We ran vdW-DF2 on SrSn2O3 in Cmcm, No. 63 and found that its V/N is 20.8 A^3/atom. When FeRh2Se4 in P-1, No. 2 is calculated with PBEsol, the average DOS within approximately ±0.4 eV of the Fermi level is 0.632 states/eV per atom and the largest atomic spin magnetic moment is 1.430 μB. We ran PBEsol on InAl5 in P2/m, No. 10 and found that its V/N is 17.7 A^3/atom. We ran HSE06 on InSbSnS (11-20) in R3m, No. 160 (7.1 Å thin film) and found that its ionization energy is 4.90 eV. When Sr2ZnPBi (010) in P21/m, No. 11 (4.5 Å thin film) is calculated with HSE06, the E_surf is 0.66 J m⁻². When Y2LuScO6 in P21/c, No. 14 is calculated with HSE06, the minimum nearest-neighbour distance is 2.081 Å. We ran rev-vdW-DF2+SOC on Ba2NiF6 in P-3m1, No. 164 and found that its total magnetic moment per atom is 0.22 μ_B/atom. When the (110) surface of Pb2Sn2SSe3 in P4mm (11.9 Å film) is calculated with LDA, the theoretical smallest valence-to-conduction band gap at the same k-point is 0.636 eV. We ran PBEsol on Sr4SiGeO8 in Cmmm and found that its mixing enthalpy with respect to I4/mmm Sr2SiO4 and I4/mmm Sr2GeO4 is -1.092 meV per atom. We ran r2SCAN on ZnSnPSb (010) in Cc, No. 9 (12.7 Å thin film) and found that its ionization energy is 4.94 eV. When Hf4FePt in P4/mcc, No. 124 is calculated with PET-OMat-S (machine-learned potential), the V/N is 19.1 A^3/atom. We ran r2SCAN+D3(BJ)-ATM on a neutral Ge vacancy in Ca2Pt2Ge in Fdd2 (30-atom cell) and found that its average DOS within approximately ±0.4 eV of the Fermi level is 0.349 states/eV per atom. We ran PBEsol on P substituting for S (site 5 of 6) in Mg3CdZn2S6 in R3m (1 in 18) (remark: doubtful: it relaxed to a cell whose proportions differ from the given one's by over 8%) and found that its total spin magnetic moment of the cell is 0.738 μB and its largest atomic spin magnetic moment is 0.211 μB. We ran r2SCAN on B3PAsSb (010) in Cm, No. 8 (3.4 Å thin film) and found that its nearest-neighbor distance averaged over all atoms is 1.938 Å, its film thickness (nucleus to nucleus) is 2.553 Å and its minimum nearest-neighbour distance is 1.846 Å. When a neutral Te vacancy (V_Te) in titanium monotelluride in I41md, No. 109 (supercell of 36 atoms) is calculated with HSE06, the theoretical E_LUMO − E_HOMO is 0.026 eV. When substitutional Mo on the Cu site (Mo_Cu) in stannite Cu2HgSnSe4 in I-42m, No. 121 (on 1 of 8 sublattice sites) is calculated with r2SCAN+SOC (remark: doubtful: it includes the strain energy of another functional's geometry), the substitutional energy is 2.22 eV. When Nb4W3 (010) in Cm, No. 8 (8.0 Å thin film) is calculated with r2SCAN+SOC (remark: doubtful: it includes the strain energy of another functional's geometry), the E_surf is 3.23 J m⁻². We ran r2SCAN+rVV10+SOC on ZrBi (001) in P213, No. 198 (5.8 Å thin film) and found that its E_vac − EF is 4.38 eV. We ran BEEF-vdW on V2Se3 (010) in Cm, No. 8 (20.6 Å thin film) and found that its E_vac − EF is 4.99 eV. We ran PBEsol on a slab cut parallel to the (110) plane of HgZnS2 (≈8-Å-thick layer with the outermost S substituted by Te, indices in the ordered crystal's lattice basis) and found that its nearest-neighbor distance averaged over all atoms is 2.369 Å, its geometric thickness (center to center of the outermost atoms) is 7.449 Å and its nearest-neighbour distance from a substitution site to the rest of the slab is 2.562 Å. When neutral O in an interstitial position (O_i) in Nb3Ru5B2 in P4/mbm, No. 127 (supercell of 40 atoms) is calculated with HISS, the average DOS within approximately ±0.4 eV of the Fermi level is 0.146 states/eV per atom. We ran PBEsol on substitutional Si on the Ge site (Si_Ge) in K4Au7Ge2 in R-3m, No. 166 (on 1 of 4 sublattice sites) and found that its substitutional energy is -0.21 eV. We ran SG4 on CaYS2 in P63/mmc, No. 194 (remark: doubtful: it includes the strain energy of another functional's geometry) and found that its E_f is -2.04 eV/atom. When MgZnHf4O10 in Amm2 is calculated with PBEsol (remark: doubtful), the hole conductivity effective mass (directional harmonic mean) is 1.068 m₀.